compound, symmetry, case, functional, remark, result
homogeneous gas-phase silylation step ScCl3 + Si2H6 → Sc(SiH3)Cl2 + SiH3Cl, -, -, PW6B95-D3(BJ)//ωB97X-D3(BJ), not checked against measurements, enthalpy of reaction at 298 K 132.8 kJ mol⁻¹
reaction Ru(chd)(CO)2* → Ru(chd)(CO)* + CO* on Al-terminated RuAl(100), -, "chd: 1,3-cyclohexadiene", rev-vdW-DF2, this method missed its lab check, forward activation barrier from the adsorbed reactant 1.56 eV
amorphous organosilicate dielectric (SiCOH) containing one -CH3 group per silicon atom (simulated as Si22C22O33H66), -, "reaction Si-CH3 + H2 → Si-H + CH4 of one molecule with one Si-CH3 bond, at the bond with the lowest TS energy found", PBE0-D3(BJ) on r2SCAN+rVV10 geometries, "barely checked against measurements; the glass is a bond-switching model; probably about 0.2 eV too low, to judge by coupled cluster on molecules", activation barrier ΔE‡ referenced to the molecule's most stable precursor state at the bond 2.90 eV
CH3F(a) → CH3(a) + F(a) on the Mo(110) facet, -, -, RPBE//rev-vdW-DF2, not checked against measurements, reaction energy at infinite separation of the adsorbed species -1.89 eV
"hydroxylated α-Al2O3(0001), with 15.3 bridging OH per nm²", -, "band of the Hf-O stretch of O bonded to C and Hf (mixed with the motion of the slab's own bonds; one mode per cell) at the reacting site after the step O-H* + Hf(OMe)4 → O-Hf(OMe)3* + MeOH, 1.4 nm² cell", r2SCAN+rVV10, "the product may have lower forms; less sure, as it couples to atoms that were held", contrib. of named motion to band 41 %
"initially bare rutile TiO2(110), after replacing 1.7 O per nm² by 2 Br each", -, "removal of one surface atom as TiBr4(g), 1.15 nm² cell", RPBE//r2SCAN+rVV10, "not checked against measurements; a rebuilt layer, which a real surface needn't reach; an upper bound; sensitive to the slab's thickness", "ΔE_removal at the most favorable site found, with any ligands drawn from the surface 0.62 eV"
"thermal ALD of Ir on Ir(111) from Ir(MeCp)(chd), then N2H4", -, "doses: 10 Pa for 2 s then 100 Pa for 10 s, with 5 s purges, chd: 1,3-cyclohexadiene", a mean-field microkinetic model on r2SCAN+rVV10//rev-vdW-DF2 (worse than guessing on published processes), "this model missed its lab check; the model has no sink for the precursor's carbon, so any that stays limits growth", "lowest deposition temperature within the ALD window, scanned from 50 to 400 °C 350 °C"
reaction RuCp2* → Ru(Cp)* + (Cp)* on Ru(10-15) precovered with 1.8 (Cp) per nm², -, periodic surface cell of 1.69 square nanometres, RPBE//rev-vdW-DF2, "the barrier may be too high, as the path starts above the reactants' lowest state", ETS − E(gas-phase reactant) 1.76 eV
SrCu2Si2, I4/mmm, "averaged over orientations, single crystal with fully diffuse surfaces", r2SCAN + a Boltzmann size-effect model, not checked against measurements; its bulk resistivity comes from a calculation that missed its lab check, electrical resistivity as a 5 nm thin film at 295 K 21.9 μΩ·cm; electrical resistivity as a 10 nm thin film at 295 K 16.3 μΩ·cm; electrical resistivity as a 20 nm thin film at 295 K 13.2 μΩ·cm; electrical resistivity as a 50 nm thin film at 295 K 11.3 μΩ·cm
4H-carborundum, -, "nickel-for-silicon substitution (NiSi), 4H polytype, charge -2, spin 1, on the hexagonal site of Si, about C3v symmetry, nucleus: Ni with 4 C at 2.01 to 2.03 Å, part of the defect and with the most spin", PBEsol on HSE06 geometries, -, integrated spin magnetization in the atom's Voronoi volume 1.121 electrons
amorphous In-Ga-Zn oxide (In:Ga:Zn = 1:3:6), -, "In atom (neighbours O at 2.05, 2.13, 2.13, 2.17 and 2.19 Å; nearest metal Zn at 2.91 Å), defect-free, quenched sample 1", r2SCAN ΔSCF, not checked against measurements; a learned potential made the glass, In 3d core-level binding energy shift relative to the In average in the defect-free film -0.09 eV
alpha-quartz GeO2, P3121, "vacancy of Ge, charge 0, atom: Ge with 4 O at 1.73 to 1.82 Å, 1.7 Å from the defect", HSE06 ΔSCF on r2SCAN geometries, such values missed their lab check, Ge 2p core-level shift relative to the perfect crystal 0.29 eV
α-quartz SiO2, P3221, "B on Si's site next to interstitial Cu, in its lowest form at each charge", DFT-HSE06, the supercell may bias an open shell's anisotropy; not checked against measurements, "variation in defect formation energy with Fermi level at the top of the valence band, charge state +1, isotropic volume change of -1.5% -34 meV; variation in defect formation energy with Fermi level at the top of the valence band, charge state +1, isotropic volume change of +1.5% 39 meV; ΔE_form (-2% biaxial strain, (001) plane, q = +1, EF at VBM) -29 meV; ΔE_form (+2% biaxial strain, (001) plane, q = +1, EF at VBM) 64 meV; change in defect formation energy at -1% strain under uniaxial stress along [100] for charge state +1, most favorable orientation, Fermi level at the VBM -24 meV; change in defect formation energy at +1% strain under uniaxial stress along [100] for charge state +1, most favorable orientation, Fermi level at the VBM 0 meV"
wurtzite AlN with Sr on 4.17% of the cation sites and Ge on 4.17% of the cation sites, -, "stress-free, one quasi-random Al44Sr2Ge2N48 cell", r2SCAN+rVV10, not checked against measurements, lattice parameter a 3.138 Å; unit-cell edge c 5.029 Å
the gas-phase reaction Sb(vinyl)3 → SbH(vinyl)2 + C2H2, -, -, transition-state theory on CCSD(T)//PBE0-D3(BJ), not checked against measurements, base-10 logarithm of the high-pressure limiting rate constant (in s⁻¹) at 200 °C -19.3; base-10 logarithm of the high-pressure limiting rate constant (in s⁻¹) at 300 °C -13.4; base-10 logarithm of the high-pressure limiting rate constant (in s⁻¹) at 400 °C -9.3
otherwise H-covered Ge(110), -, "reaction SnCl4(g) → SnCl3* + Cl* (dissociative adsorption) at two bonded surface atoms (bare Ge and bare Ge), 1.36 nm² cell", HSE06-D3(BJ)//r2SCAN+rVV10 with a ωB97M-V cluster correction, not checked against measurements, reaction energy from separated reactants to product -2.60 eV
monoclinic HfO2, P21/c, "interstitial H next to interstitial H, net spin 0 μB at charge 0 and 1 μB at charge -1", DFT-r2SCAN, one charge is never the lowest (negative U); one charge would lose its carrier to a band; this method missed its lab check, (0/-) CTL above the VBM 4.67 eV; (0/-) CTL below the CBM -0.08 eV
P adsorbed on Cu(110), -, "P at 1.8 at./nm², strongest binding site", rev-vdW-DF2, -, "P local vibrational mode (LVM) frequency, lowest of three, host frozen 174 cm⁻¹; middle of the three vibrational frequencies of P (host atoms fixed) 240 cm⁻¹; P vibrational frequency (highest of three modes, frozen lattice) 259 cm⁻¹"
amorphous Ga-Zn oxide (Ga:Zn = 1:2), -, "O atom (bonded to 4 Zn; to 3 Zn without the defect; 3.29 Å from the defect) at an O vacancy holding one H (charge -1; as H on metal; the missing O was bonded to 4 Zn; nearest metals Zn at 1.6 Å, Zn at 1.8 Å, Zn at 1.9 Å, Zn at 2.1 Å and Zn at 2.9 Å)", DFT-r2SCAN, "not checked against measurements; a learned potential made the glass; it may ionize in a larger cell; metals trap two of the electrons, and in HSE06 such forms are almost never as stable as charge +1; without the cell's charged background, about 0.2 eV higher per unit of positive charge; with the core hole its sign may differ", initial-state O 1s core-level binding energy shift relative to the O average in the defect-free film -0.28 eV; initial-state O 1s core-level binding energy shift relative to the same atom in the defect-free structure 0.50 eV
the gas-phase ion-pair formation e⁻ + NbOBr → NbO⁺ + Br⁻ + e⁻, -, -, B2GP-PLYP-D3(BJ)//ωB97X-D3(BJ), not checked against measurements, thermochemical threshold Eth(0 K) 7.80 eV
"layered hexagonal phase of GaN containing zinc at 4.17% and zirconium at 4.17% of the cation sites, constrained to stay flat", -, "fully relaxed, single Ga44Zn2Zr2N48 SQS", r2SCAN+rVV10, not checked against measurements, lattice parameter a 3.323 Å; unit-cell edge c 4.711 Å
gas-phase ion-pair formation e⁻ + GaCl3(NCMe) → GaCl2(NCMe)⁺ + Cl⁻ + e⁻, -, NCMe: acetonitrile, ωB97M-V//ωB97X-D3(BJ), not checked against measurements, thermochemical threshold Eth(0 K) 7.15 eV
aqueous-phase Ge–Cl hydrolysis of Ge(OH)3-Cl by H2O, -, "3 additional explicit water molecules, pure water, associative mechanism", ωB97M-V/SMD//B3LYP-D4, this method missed its lab check, "ΔG of the reactant complex vs. separated reactants (25 °C) 11.5 kJ mol⁻¹; ΔG_TS1 relative to the sum of the isolated reactants (Ge–O bond making, T = 25 °C) 22.2 kJ mol⁻¹; ΔG of the first intermediate (adduct) vs. separated reactants at 25 °C 6.5 kJ mol⁻¹; ΔG of the second intermediate vs. separated reactants (adduct, 25 °C) 23.5 kJ mol⁻¹; G(TS3, Ge-Cl breaking) − ΣG(isolated reactants) at 25 °C 28.2 kJ mol⁻¹; ΔG of the product complex vs. separated reactants (25 °C) 12.7 kJ mol⁻¹"
HfZrO4, Pc, "F on O's site next to N on O's site, polar orthorhombic phase, Hf and Zr in alternate (001) planes, charge +2, on the O site with 2 Hf at 2.04 to 2.13 Å and 1 Zr at 2.17 Å and the O site with 2 Zr at 2.04 to 2.16 Å and 1 Hf at 2.13 Å, atom: N with 1 O at 1.55 Å, 2 Zr at 2.16 to 2.17 Å and 1 Hf at 2.30 Å, part of the defect", PBEsol ΔSCF on r2SCAN geometries, such values missed their lab check, N 1s XPS chemical shift vs. N on the O site (q = -1) 2.81 eV
the gas-phase dissociative electron attachment e⁻ + Mo(NtBu)Cl → Mo(NtBu) + Cl⁻, -, -, PBE0-D3(BJ)//ωB97X-D3(BJ), not checked against measurements; a ground state's spin is unsure, thermochemical threshold Eth(0 K) 1.75 eV
gaseous Ni(EtCp)F⁺, -, "doublet, cation of: (ethylcyclopentadienyl)fluoronickel", ωB97X-D3(BJ), -, Hirshfeld partial charge on nickel 0.46 e; net Hirshfeld charge on the ethylcyclopentadienyl (EtCp) ligand 0.80 e; Hirshfeld partial charge on fluorine -0.26 e; net Hirshfeld spin population at the Ni site 1.23; Hirshfeld spin population on the ethylcyclopentadienyl ligand -0.37; net Hirshfeld spin population at the F site 0.14
"Si(100)-(2×1) slab, one OH plus one H per dimer, every OH on the same row side", -, "etch step (*Si)2(*SiH)Si(OH) + HCl(g) → (*Si)(*SiH)SiCl(OH) + *SiH (HCl breaking the Si-Si back bond), in-plane supercell area: 1.18 nm2", rev-vdW-DF2//r2SCAN+rVV10, r2SCAN+rVV10 missed its lab check on barriers; a lower path may exist, "ΔE‡ relative to the adsorbed state 2.18 eV; energy of the transition state relative to the isolated reactants 1.66 eV; Eb,rev 2.09 eV"
Rh(EtCp)(chd) adsorbed on Rh(111) precovered with 10.2 H per nm², -, "1.57 nm² cell, chd: 1,3-cyclohexadiene", r2SCAN+rVV10//rev-vdW-DF2, the same calculation in rev-vdW-DF2 missed its lab check on clean surfaces; the slab's lower magnetic state isn't used, "surface binding energy of the adsorbate, Eb (negative if bound) -1.64 eV; change in E_ads with respect to the pristine surface (positive = less strongly bound) 0.27 eV"
reaction SiCl3Br(g) + e⁻ → SiCl3⁺(g) + Br⁻(g) + e⁻, -, -, CCSD(T)//ωB97X-D3(BJ), not checked against measurements, thermochemical threshold Eth(0 K) 8.48 eV
Σ9 (221)[1-10] symmetric tilt grain boundary in fluorite NiSi2, -, -, DFT-r2SCAN, not checked against measurements, interfacial work of separation 1.67 J/m2
Si-O bond scission in Si(CH3)3-OSiH3 (low-k SiCOH cluster model) by aqueous F⁻ in the presence of NH4⁺, -, "3 more waters included explicitly, 1 mol dm⁻³ etchant with its components already associated, proceeds associatively", r2SCAN-D4/SMD//B3LYP-D4, this method missed its lab check, Δ‡G at 25 °C (greatest increase from the reactants or any preceding local minimum) 84.0 kJ mol⁻¹; log10 of the reaction rate per bond in 1/s from the Eyring equation at 25 °C with the preassociated etchant complex at 1 M -1.9
Al2O3 on Ga-terminated GaAs(001), -, O atom (bonded to 1 Ga at 1.85 Å and 2 Al at 1.88 to 1.92 Å; 1.1 Å into the amorphous Al2O3 from the interface) in a stack, HSE06 ΔSCF, atoms' shifts narrowly missed their lab check; one small model of the interface, O 1s XPS peak shift towards higher binding energy from the average position inside the amorphous Al2O3 -1.08 eV